Relaxed structures from a DFT study of a vacancy of Cd next to a vacancy of Te in CdTe (F-43m)

They can include metastable forms and reference structures, such as a clean host or a free molecule. Learned potentials proposed many of the starting structures, and made any amorphous part.

A periodic cell (127 Cd and 127 Te atoms, charge +2), relaxed in DD-r2SCAN (13.3% exact exchange):
254
Lattice="-13.0835 13.0835 13.0835 13.0835 -13.0835 13.0835 13.0835 13.0835 -13.0835" pbc="T T T"
Cd 9.814 13.119 -9.747
Te 8.175 8.185 -8.155
Te 14.716 8.203 -8.184
Te 11.458 11.453 -8.182
Cd 13.067 6.587 -6.56
Cd 9.763 16.326 -6.56
Cd 9.814 9.876 -6.526
Te 8.079 11.482 -4.978
Te 8.162 4.934 -4.913
Te 14.727 4.949 -4.95
Te 11.42 8.197 -4.911
Te 11.418 14.711 -4.919
Te 4.946 14.757 -4.693
Cd 6.532 3.289 -3.28
Cd 19.641 3.289 -3.291
Cd 9.808 6.55 -3.266
Cd 16.361 6.559 -3.29
Cd 6.543 9.827 -3.266
Cd 13.066 9.836 -3.285
Cd 9.756 13.075 -3.315
Cd 6.619 16.43 -3.154
Cd 3.285 13.095 -3.127
Te 14.806 1.717 -1.716
Te 4.907 4.932 -1.652
Te 18.001 4.921 -1.665
Te 14.728 8.209 -1.67
Te 11.413 11.458 -1.664
Te 1.636 1.638 -1.631
Te 11.454 4.899 -1.637
Te 1.646 8.133 -1.57
Te 8.175 8.185 -1.639
Te 4.936 11.424 -1.57
Te 1.613 14.747 -1.571
Te 8.209 14.708 -1.593
Te 4.896 18.022 -1.595
Cd 13.105 6.582 -0.052
Cd -0.006 0.012 0.007
Cd 19.568 0.193 0.044
Cd 16.547 3.214 0.044
Cd 3.268 3.292 -0.018
Cd 9.759 3.293 -0.028
Cd -0.012 6.507 0.044
Cd 6.537 6.555 -0.004
Cd 3.272 9.802 0.042
Cd 9.818 9.814 -0.002
Cd -0.01 13.084 0.04
Cd 6.562 13.085 0.041
Cd 13.065 13.074 -0.023
Cd 3.273 16.374 0.04
Cd 3.26 22.88 -0.024
Te 21.308 -1.535 1.549
Te 14.82 4.953 1.549
Te 8.148 -1.623 1.64
Te 4.898 1.646 1.622
Te 11.408 1.599 1.646
Te 24.509 1.631 1.637
Te 8.178 4.915 1.64
Te 21.23 4.877 1.634
Te 11.46 8.164 1.624
Te 17.984 8.156 1.638
Te 14.713 11.451 1.614
Te 8.171 17.986 1.625
Te 1.636 24.527 1.613
Te 17.815 1.461 1.749
Te 1.637 4.881 1.657
Te 4.915 8.162 1.661
Te 1.627 11.44 1.656
Te 8.2 11.438 1.655
Te -1.65 14.727 1.659
Te 4.907 14.72 1.652
Te 1.625 18.012 1.653
Cd 12.805 3.663 2.867
Cd 19.528 3.173 3.136
Cd 6.521 -3.274 3.295
Cd 9.747 -0.06 3.328
Cd 3.263 -0.003 3.252
Cd -0.018 3.255 3.275
Cd 6.526 3.276 3.258
Cd 3.269 6.525 3.278
Cd 16.39 6.542 3.338
Cd 9.808 6.563 3.274
Cd -0.017 9.797 3.271
Cd 6.553 9.808 3.275
Cd 13.091 9.816 3.252
Cd 3.267 13.08 3.275
Cd 9.825 13.081 3.283
Cd -0.005 16.366 3.273
Cd 6.542 16.356 3.278
Cd -3.249 19.621 3.273
Cd 3.267 19.638 3.281
Cd 0.002 22.904 3.25
Cd 12.685 -3.67 3.695
Te 8.208 -4.878 4.905
Te 4.9 -1.619 4.906
Te 17.321 -1.006 4.948
Te 15.35 0.965 4.948
Te 1.632 1.624 4.896
Te 8.165 1.639 4.907
Te 21.176 1.628 4.901
Te 17.983 4.821 4.902
Te -1.667 4.88 4.904
Te 4.91 4.897 4.915
Te 11.456 4.904 4.929
Te 1.624 8.159 4.901
Te 8.185 8.172 4.919
Te 14.723 8.187 4.903
Te -1.654 11.439 4.901
Te 4.918 11.449 4.901
Te 11.473 11.446 4.901
Te 1.636 14.732 4.901
Te 8.198 14.735 4.901
Te -1.641 17.997 4.918
Te 4.92 18.012 4.901
Te 14.794 -4.871 4.995
Te 11.484 -1.561 4.995
Cd 6.554 -6.519 6.534
Cd 3.267 -3.257 6.543
Cd 0 0.01 6.547
Cd 3.268 3.25 6.528
Cd -0.023 6.519 6.514
Cd 6.556 6.52 6.542
Cd 19.595 6.494 6.524
Cd -3.295 9.792 6.515
Cd 3.293 9.782 6.499
Cd 9.858 9.796 6.525
Cd -0.031 13.106 6.5
Cd 6.557 13.094 6.52
Cd -3.292 16.368 6.541
Cd 3.28 16.371 6.52
Cd 13.11 -6.556 6.594
Cd 19.574 -6.534 6.555
Cd 9.798 -3.245 6.593
Cd 6.525 0.001 6.554
Cd 19.461 0.097 6.569
Cd 16.453 3.105 6.569
Cd 9.822 3.218 6.556
Cd 13.148 6.542 6.558
Cd 16.306 -3.046 6.668
Cd 13.31 -0.051 6.668
Te 17.964 -4.824 8.13
Te 11.532 1.607 8.129
Te 14.753 4.806 8.106
Te 1.634 11.447 8.104
Te 8.219 11.457 8.133
Te 14.743 -8.183 8.199
Te 4.917 -4.888 8.165
Te 11.439 -4.915 8.188
Te 1.633 -1.625 8.176
Te 8.171 -1.611 8.198
Te 4.901 1.639 8.185
Te -4.902 4.912 8.183
Te 1.609 4.879 8.15
Te 8.206 4.89 8.171
Te 11.468 8.149 8.172
Te 17.981 8.149 8.164
Te -1.644 8.171 8.158
Te 4.916 8.169 8.173
Te -4.935 11.425 8.151
Te -8.175 14.715 8.186
Te -1.643 14.729 8.173
Te 4.921 14.735 8.152
Te 14.666 -1.691 8.464
Cd 3.26 6.497 9.747
Cd 0.014 9.827 9.714
Cd 6.601 9.822 9.742
Cd -3.316 13.074 9.748
Cd 3.257 13.069 9.708
Cd 0.009 16.414 9.744
Cd 13.083 -9.813 9.826
Cd 9.798 -6.554 9.823
Cd 16.363 -6.494 9.796
Cd 6.539 -3.269 9.825
Cd 3.269 -0.005 9.819
Cd 9.86 0.008 9.795
Cd -0.022 3.25 9.8
Cd 6.559 3.261 9.803
Cd 13.099 3.271 9.818
Cd -3.269 6.545 9.806
Cd 9.821 6.536 9.817
Cd 16.346 6.485 9.768
Cd -6.564 9.793 9.8
Cd 13.106 9.796 9.799
Cd -9.819 13.084 9.819
Cd 9.827 13.093 9.794
Cd 12.981 -3.375 9.979
Te 1.623 1.635 11.44
Te 8.203 1.636 11.43
Te -1.633 4.91 11.445
Te 4.897 4.902 11.425
Te 11.456 4.903 11.443
Te 14.729 8.142 11.419
Te -4.905 8.181 11.445
Te 1.596 8.153 11.4
Te 8.17 8.183 11.445
Te -8.179 11.438 11.441
Te -1.66 11.409 11.4
Te 4.989 11.535 11.367
Te 11.478 11.459 11.412
Te -4.91 14.711 11.426
Te 8.189 14.732 11.419
Te 11.448 -8.177 11.451
Te 8.176 -4.905 11.451
Te 4.906 -1.633 11.453
Te 11.405 -1.626 11.512
Cd 3.698 9.467 12.6
Cd -0.344 13.51 12.601
Cd 9.853 9.834 13.03
Cd 9.803 -9.802 13.08
Cd 6.551 -6.549 13.08
Cd 3.281 -3.275 13.092
Cd 9.777 -3.282 13.127
Cd 6.561 -0.002 13.065
Cd 3.286 3.242 13.063
Cd -3.242 3.266 13.107
Cd 9.826 3.265 13.078
Cd 0.023 6.479 13.095
Cd 6.564 6.487 13.054
Cd 13.084 6.547 13.08
Cd -6.548 6.572 13.105
Cd -3.334 9.836 13.094
Cd -6.571 13.1 13.064
Te 11.426 -4.927 14.734
Te 8.152 -1.634 14.74
Te -1.618 1.628 14.731
Te 4.915 1.629 14.706
Te 1.647 4.877 14.724
Te 8.186 4.907 14.723
Te 4.871 8.136 14.728
Te -8.186 8.196 14.73
Te -1.653 8.16 14.675
Te 11.434 8.189 14.706
Cd 6.935 9.534 15.95
Cd 3.266 -0.006 16.336
Cd 6.546 3.256 16.341
Cd 9.78 -6.572 16.352
Cd 6.524 -3.286 16.359
Cd 9.796 -0.002 16.36
Cd -0.005 3.252 16.38
Cd -3.303 6.512 16.354
Cd 3.211 6.476 16.411
Te 8.149 -4.936 17.988
Te 4.893 -1.637 17.98
Te 1.65 1.631 17.991
Te 8.167 1.64 17.997
Te -1.609 4.939 17.989
Te 4.91 4.894 17.991
Cd 3.279 -3.269 19.631
Cd 0.012 -0.002 19.629
Cd 6.519 0 19.611
Cd -3.251 3.287 19.618
Cd 3.271 3.255 19.638
Te -1.62 1.649 21.249
Te -4.898 4.917 21.238
Te 1.645 -1.636 21.26

A periodic cell (127 Cd and 127 Te atoms), relaxed in DD-r2SCAN (13.3% exact exchange):
254
Lattice="-13.0835 13.0835 13.0835 13.0835 -13.0835 13.0835 13.0835 13.0835 -13.0835" pbc="T T T"
Cd 13.073 13.088 -13.073
Cd 13.073 9.823 -9.808
Te 8.177 8.187 -8.178
Te 14.72 8.186 -8.182
Te 11.439 11.452 -8.175
Cd 9.776 16.331 -6.565
Cd 6.55 6.565 -6.532
Cd 13.077 6.559 -6.549
Cd 9.802 9.821 -6.528
Cd 16.35 9.813 -6.533
Cd 13.072 13.082 -6.543
Te 8.179 4.909 -4.903
Te 14.732 4.93 -4.924
Te 4.905 8.187 -4.906
Te 11.447 8.181 -4.901
Te 8.144 11.466 -4.939
Te 14.714 11.45 -4.905
Te 11.435 14.721 -4.913
Te 8.174 17.988 -4.908
Cd 6.547 3.276 -3.267
Cd 13.11 3.308 -3.29
Cd 9.817 6.542 -3.265
Cd 16.359 6.545 -3.254
Cd 3.276 6.559 -3.267
Cd 6.554 9.821 -3.281
Cd 13.081 9.814 -3.264
Cd 9.785 13.076 -3.298
Cd 6.518 16.331 -3.306
Cd 19.634 3.28 -3.248
Te 1.637 1.631 -1.627
Te 8.191 1.64 -1.626
Te 21.261 1.635 -1.625
Te 14.799 1.707 -1.644
Te 4.907 4.909 -1.635
Te 11.454 4.901 -1.629
Te 17.989 4.907 -1.625
Te 1.632 8.182 -1.633
Te 8.181 8.181 -1.636
Te 14.716 8.179 -1.63
Te 4.907 11.452 -1.644
Te 11.436 11.457 -1.647
Te 8.17 14.721 -1.647
Te 4.908 17.983 -1.647
Cd 12.701 0.458 -0.382
Cd 6.517 0.021 -0.016
Cd 3.266 3.279 0.001
Cd 9.793 3.308 0.028
Cd -0.002 6.548 0.002
Cd 13.1 6.531 0.017
Cd 6.533 6.559 -0.005
Cd 3.275 9.823 -0.01
Cd 9.818 9.814 -0.001
Cd 16.359 9.803 0.011
Cd 0.01 13.088 -0.01
Cd 6.54 13.082 -0.011
Cd 13.078 13.074 -0.005
Cd 9.807 16.34 -0.011
Cd 3.269 16.353 -0.011
Cd 0.001 19.632 -0.001
Cd 6.527 19.621 -0.011
Cd 3.261 22.891 -0.005
Cd 19.608 0.16 0.153
Cd 16.513 3.254 0.153
Te 8.136 -1.629 1.642
Te 21.25 -1.631 1.641
Te 4.902 1.644 1.642
Te 24.522 1.637 1.639
Te 1.63 4.907 1.638
Te 8.158 4.93 1.65
Te 14.723 4.897 1.64
Te 4.901 8.186 1.638
Te 11.453 8.179 1.633
Te 17.991 8.168 1.639
Te 1.632 11.446 1.635
Te 14.716 11.447 1.633
Te 8.178 11.45 1.631
Te -1.628 14.714 1.638
Te 4.904 14.717 1.632
Te 11.444 14.716 1.633
Te 1.637 17.991 1.631
Te 8.166 17.98 1.622
Te -1.634 21.266 1.633
Te 4.902 21.258 1.633
Te 1.634 24.529 1.633
Te 11.439 1.707 1.717
Te 21.227 4.873 1.653
Te 17.809 1.456 1.797
Cd 19.516 3.162 3.187
Cd 6.517 -3.287 3.292
Cd 3.264 -0.002 3.269
Cd 9.783 -0.017 3.254
Cd 22.866 0.012 3.283
Cd -0.011 3.27 3.27
Cd 6.541 3.273 3.283
Cd 3.271 6.539 3.265
Cd 9.829 6.545 3.276
Cd 16.365 6.512 3.283
Cd -0.006 9.807 3.262
Cd 6.549 9.813 3.267
Cd 13.094 9.803 3.276
Cd 3.268 13.081 3.264
Cd 9.809 13.078 3.272
Cd 6.533 16.346 3.271
Cd 0 16.363 3.267
Cd -3.268 19.643 3.276
Cd 3.264 19.623 3.272
Cd 19.608 -3.118 3.431
Cd 13.236 3.254 3.431
Cd 12.701 -3.653 3.729
Te 17.809 -1.474 4.727
Te 14.879 1.456 4.727
Te 8.191 -4.897 4.911
Te 4.902 -1.629 4.915
Te 1.631 1.634 4.905
Te 8.187 1.641 4.912
Te 21.22 1.63 4.901
Te -1.648 4.9 4.909
Te 4.905 4.913 4.914
Te 11.458 4.907 4.906
Te 17.984 4.867 4.901
Te 1.632 8.174 4.903
Te 8.179 8.178 4.908
Te 14.722 8.168 4.908
Te -1.639 11.446 4.903
Te 4.914 11.455 4.903
Te 11.456 11.45 4.902
Te -4.901 14.718 4.914
Te 1.641 14.728 4.903
Te 8.183 14.726 4.906
Te -1.635 17.993 4.908
Te 4.913 17.996 4.906
Te 14.799 -4.915 4.978
Te 11.439 -1.555 4.978
Cd 19.516 -0.084 6.433
Cd 16.27 3.162 6.433
Cd 6.547 -6.538 6.548
Cd 16.513 -3.118 6.525
Cd 6.541 0.012 6.544
Cd 13.236 0.16 6.525
Cd 3.27 3.263 6.534
Cd -0.011 6.537 6.528
Cd 6.547 6.546 6.548
Cd 19.601 6.506 6.519
Cd -3.276 9.802 6.528
Cd 3.291 9.797 6.518
Cd 9.829 9.807 6.534
Cd 16.353 9.802 6.541
Cd -0.016 13.104 6.518
Cd 6.543 13.095 6.542
Cd -3.268 16.36 6.548
Cd 3.282 16.356 6.542
Cd 13.11 -6.561 6.579
Cd 9.793 -3.243 6.579
Cd 9.835 3.28 6.551
Cd 13.091 6.531 6.555
Cd 13.083 13.08 6.55
Te 17.984 1.63 8.138
Te 14.736 4.873 8.144
Te 1.642 11.455 8.136
Te 8.179 -8.174 8.18
Te 14.732 -8.195 8.201
Te 4.907 -4.906 8.18
Te 11.454 -4.9 8.172
Te 8.158 -1.621 8.201
Te 14.723 -1.631 8.168
Te 4.905 1.643 8.184
Te 11.458 1.635 8.178
Te 1.622 4.896 8.167
Te 8.179 4.909 8.18
Te -1.635 8.178 8.182
Te 4.911 8.187 8.192
Te 11.451 8.177 8.182
Te 17.991 8.165 8.171
Te -4.917 11.435 8.167
Te 14.72 11.444 8.178
Te 8.2 11.462 8.159
Te -8.171 14.718 8.184
Te -1.627 14.724 8.192
Te 4.911 14.724 8.188
Cd 13.077 -9.82 9.83
Cd 9.817 -6.536 9.813
Cd 6.533 -3.277 9.83
Cd 13.1 -3.254 9.802
Cd 3.271 -0.006 9.81
Cd 9.829 0.005 9.816
Cd 16.365 0.012 9.783
Cd -0.012 3.257 9.808
Cd 6.547 3.277 9.817
Cd 13.091 3.284 9.803
Cd -3.281 6.532 9.803
Cd 3.269 6.51 9.781
Cd 9.812 6.547 9.818
Cd 16.346 6.515 9.786
Cd -6.557 9.802 9.808
Cd 0.022 9.835 9.754
Cd 6.578 9.84 9.794
Cd 13.085 9.811 9.819
Cd -3.303 13.082 9.781
Cd 3.254 13.067 9.784
Cd 9.815 13.089 9.83
Te 1.632 1.632 11.445
Te 8.18 1.637 11.449
Te 14.722 1.637 11.439
Te -1.635 4.911 11.449
Te 11.451 4.911 11.448
Te -4.903 8.178 11.449
Te 1.611 8.166 11.437
Te 14.727 8.165 11.436
Te -8.181 11.446 11.445
Te -1.647 11.425 11.437
Te 4.977 11.529 11.44
Te 11.447 -8.172 11.452
Te 8.181 -4.907 11.452
Te 4.901 -1.633 11.457
Te 11.452 -1.638 11.45
Te 4.911 4.921 11.458
Te 8.171 8.184 11.455
Te 11.45 11.445 11.453
Cd 3.728 9.431 12.702
Cd 9.802 -9.799 13.092
Cd 6.554 -6.552 13.092
Cd 9.818 -3.272 13.085
Cd 6.549 -0.004 13.084
Cd 3.291 3.247 13.068
Cd 9.829 3.263 13.078
Cd 0.022 6.483 13.106
Cd 6.578 6.523 13.111
Cd -3.33 9.835 13.106
Cd 9.801 9.83 13.101
Te 11.436 -4.918 14.728
Te 8.177 -1.64 14.721
Te 4.914 1.632 14.726
Te 1.642 4.865 14.726
Te 8.2 4.888 14.733
Te -1.647 8.166 14.696
Te 4.977 8.168 14.8
Cd 9.785 -6.569 16.347
Cd 9.809 0.001 16.349
Cd 3.253 6.513 16.338
Cd 6.54 -3.282 16.354
Cd 3.268 -0.006 16.352
Cd -0.016 3.247 16.375
Cd 6.543 3.271 16.366
Cd -3.303 6.51 16.354
Te 8.17 -4.918 17.992
Te 4.904 -1.64 17.988
Te 1.641 1.632 17.999
Te -1.627 4.921 17.995
Te 4.911 4.917 17.995
Cd 6.533 0 19.618
Cd -3.268 3.277 19.631
Cd 3.282 3.271 19.627
Te -1.635 1.637 21.264
Cd 3.264 0.001 22.894

A periodic cell (127 Cd and 127 Te atoms, charge +2), relaxed in r2SCAN:
254
Lattice="-13.1149 13.1149 13.1149 13.1149 -13.1149 13.1149 13.1149 13.1149 -13.1149" pbc="T T T"
Cd 9.836 13.152 -9.767
Te 8.193 8.207 -8.172
Te 14.751 8.223 -8.203
Te 11.486 11.48 -8.201
Cd 13.098 6.603 -6.575
Cd 9.787 16.363 -6.576
Cd 9.837 9.901 -6.54
Te 14.762 4.96 -4.962
Te 8.096 11.511 -4.991
Te 8.18 4.948 -4.925
Te 11.447 8.217 -4.923
Te 11.446 14.747 -4.931
Te 4.957 14.794 -4.705
Cd 6.548 3.297 -3.288
Cd 9.831 6.565 -3.273
Cd 16.401 6.573 -3.298
Cd 6.558 9.852 -3.274
Cd 13.097 9.859 -3.292
Cd 9.779 13.107 -3.324
Cd 6.634 16.471 -3.161
Cd 3.291 13.128 -3.134
Te 14.845 1.724 -1.719
Te 4.918 4.945 -1.658
Te 18.045 4.931 -1.669
Te 14.764 8.226 -1.674
Te 11.439 11.486 -1.669
Te 1.64 1.641 -1.635
Te 11.482 4.91 -1.641
Te 1.649 8.153 -1.574
Te 8.194 8.205 -1.644
Te 4.947 11.453 -1.574
Te 8.229 14.744 -1.597
Te 1.616 14.784 -1.574
Te 4.907 18.066 -1.597
Cd 13.136 6.596 -0.052
Cd -0.007 0.011 0.008
Cd 19.613 0.199 0.048
Cd 16.592 3.22 0.048
Cd 3.276 3.3 -0.02
Cd 9.787 3.298 -0.026
Cd -0.013 6.522 0.044
Cd 6.552 6.57 -0.006
Cd 3.28 9.826 0.041
Cd 9.842 9.837 -0.003
Cd -0.011 13.117 0.041
Cd 6.577 13.117 0.041
Cd 13.097 13.105 -0.024
Cd 3.281 16.414 0.041
Cd 0.001 19.679 -0.003
Cd 3.268 22.934 -0.024
Te 8.165 -1.627 1.644
Te 21.358 -1.534 1.553
Te 24.567 1.635 1.642
Te 4.91 1.65 1.625
Te 8.198 4.927 1.643
Te 21.279 4.886 1.639
Te 14.859 4.965 1.553
Te 11.487 8.183 1.627
Te 18.028 8.174 1.642
Te 14.749 11.477 1.616
Te 8.192 18.029 1.629
Te 1.641 24.585 1.616
Te 11.435 1.6 1.653
Te 1.64 4.892 1.661
Te 4.926 8.181 1.664
Te 1.631 11.467 1.659
Te 8.219 11.465 1.658
Te -1.655 14.763 1.664
Te 4.919 14.756 1.656
Te 1.629 18.056 1.658
Te 17.85 1.457 1.762
Cd 12.84 3.67 2.875
Cd 19.571 3.178 3.143
Cd 6.537 -3.283 3.305
Cd 9.769 -0.064 3.34
Cd 3.272 -0.004 3.259
Cd -0.017 3.261 3.283
Cd 6.542 3.284 3.264
Cd 3.277 6.54 3.285
Cd 9.834 6.577 3.281
Cd 16.43 6.558 3.348
Cd -0.017 9.82 3.278
Cd 6.569 9.831 3.281
Cd 13.122 9.839 3.258
Cd 3.275 13.111 3.283
Cd 9.848 13.111 3.29
Cd -0.006 16.406 3.281
Cd 6.558 16.395 3.286
Cd -3.26 19.67 3.281
Cd 3.275 19.685 3.29
Cd 0.002 22.959 3.258
Cd 12.713 -3.68 3.708
Te 8.229 -4.89 4.918
Te 4.912 -1.623 4.919
Te 17.366 -1.012 4.946
Te 15.381 0.973 4.946
Te 1.637 1.626 4.908
Te 8.184 1.643 4.919
Te 21.224 1.633 4.915
Te 18.026 4.831 4.915
Te -1.671 4.89 4.915
Te 4.923 4.908 4.926
Te 11.485 4.915 4.943
Te 1.629 8.179 4.912
Te 8.205 8.191 4.929
Te 14.758 8.208 4.914
Te -1.658 11.465 4.912
Te 4.931 11.476 4.912
Te 11.501 11.473 4.912
Te 1.639 14.767 4.912
Te 8.218 14.769 4.913
Te -1.646 18.042 4.929
Te 4.933 18.055 4.913
Te 14.832 -4.879 5.011
Te 11.514 -1.561 5.011
Cd 6.572 -6.535 6.549
Cd 3.278 3.257 6.543
Cd -0.022 6.534 6.529
Cd 19.642 6.509 6.539
Cd -3.303 9.815 6.529
Cd 3.302 9.805 6.514
Cd 9.881 9.82 6.54
Cd -0.032 13.138 6.514
Cd 6.573 13.125 6.535
Cd 3.288 16.409 6.535
Cd 13.142 -6.57 6.608
Cd 19.619 -6.548 6.572
Cd 3.276 -3.265 6.56
Cd 9.824 -3.251 6.608
Cd 0.001 0.01 6.564
Cd 6.541 0.001 6.57
Cd 19.5 0.094 6.581
Cd 16.487 3.107 6.581
Cd 9.845 3.226 6.572
Cd 6.572 6.536 6.557
Cd 13.18 6.559 6.575
Cd -3.301 16.409 6.557
Cd 16.351 -3.043 6.683
Cd 13.35 -0.043 6.683
Te 18.005 -4.833 8.149
Te 11.56 1.612 8.149
Te 14.789 4.817 8.124
Te 1.638 11.474 8.121
Te 14.778 -8.203 8.218
Te 4.93 -4.902 8.184
Te 11.465 -4.928 8.207
Te 1.637 -1.629 8.196
Te 8.19 -1.616 8.218
Te 4.913 1.643 8.206
Te -4.913 4.924 8.202
Te 1.615 4.89 8.169
Te 8.226 4.902 8.19
Te -1.647 8.19 8.176
Te 4.928 8.189 8.192
Te 11.495 8.169 8.192
Te 18.025 8.168 8.184
Te -4.946 11.451 8.169
Te 8.238 11.484 8.152
Te -8.194 14.75 8.206
Te -1.648 14.765 8.192
Te 4.932 14.769 8.171
Te 14.699 -1.694 8.486
Cd 0.015 9.851 9.736
Cd 3.263 13.1 9.732
Cd 13.114 -9.838 9.849
Cd 9.821 -6.572 9.847
Cd 16.4 -6.508 9.818
Cd 6.555 -3.279 9.849
Cd 3.278 -0.005 9.843
Cd 9.885 0.007 9.818
Cd -0.02 3.258 9.823
Cd 6.575 3.27 9.827
Cd 13.13 3.28 9.841
Cd 3.268 6.514 9.771
Cd 16.385 6.501 9.791
Cd -3.275 6.561 9.83
Cd 9.843 6.553 9.842
Cd -6.578 9.816 9.823
Cd 6.615 9.846 9.768
Cd 13.137 9.819 9.823
Cd -9.842 13.115 9.843
Cd -3.322 13.105 9.771
Cd 9.851 13.122 9.817
Cd 6.573 16.41 9.816
Cd 0.009 16.451 9.768
Cd 13.008 -3.385 10.004
Te 1.598 8.172 11.427
Te 14.764 8.161 11.446
Te -1.665 11.435 11.426
Te 11.505 11.486 11.441
Te 5.002 11.567 11.396
Te 8.209 14.767 11.446
Te 11.475 -8.198 11.479
Te 8.196 -4.918 11.479
Te 4.919 -1.638 11.48
Te 11.431 -1.629 11.541
Te 1.628 1.639 11.468
Te 8.223 1.64 11.457
Te -1.636 4.921 11.472
Te 4.91 4.916 11.453
Te 11.484 4.916 11.471
Te -4.915 8.201 11.472
Te 8.189 8.204 11.473
Te -8.198 11.465 11.468
Te -4.921 14.747 11.453
Cd 3.709 9.49 12.627
Cd -0.347 13.545 12.627
Cd 9.827 -9.826 13.112
Cd 6.567 -6.567 13.112
Cd 3.289 -3.285 13.123
Cd 6.578 -0.002 13.095
Cd -3.248 3.274 13.138
Cd 3.296 3.251 13.093
Cd 9.849 3.274 13.109
Cd 0.024 6.494 13.127
Cd 6.577 6.509 13.089
Cd -6.563 6.588 13.138
Cd -3.343 9.861 13.127
Cd 9.874 9.858 13.063
Cd -6.586 13.133 13.093
Cd 9.8 -3.291 13.159
Te 4.928 1.632 14.74
Te -1.657 8.18 14.709
Te 11.461 8.209 14.742
Te 11.453 -4.94 14.769
Te 8.171 -1.638 14.776
Te -1.621 1.631 14.766
Te 1.651 4.887 14.759
Te 8.205 4.92 14.757
Te -8.206 8.216 14.766
Te 4.878 8.157 14.768
Cd 6.948 9.562 15.99
Cd 9.804 -6.589 16.39
Cd 6.54 -3.296 16.398
Cd 3.275 -0.007 16.374
Cd 9.818 -0.001 16.399
Cd -0.005 3.259 16.42
Cd 6.562 3.264 16.379
Cd -3.309 6.528 16.393
Cd 3.214 6.491 16.455
Te 8.168 -4.949 18.03
Te 4.905 -1.641 18.023
Te 1.655 1.634 18.033
Te 8.186 1.644 18.04
Te 4.922 4.905 18.034
Te -1.612 4.951 18.033
Cd 3.288 -3.277 19.678
Cd 0.013 -0.002 19.675
Cd 6.535 0 19.658
Cd -3.257 3.294 19.664
Cd 3.28 3.263 19.685
Te 1.649 -1.641 21.311
Te -1.624 1.651 21.299
Te -4.91 4.927 21.289
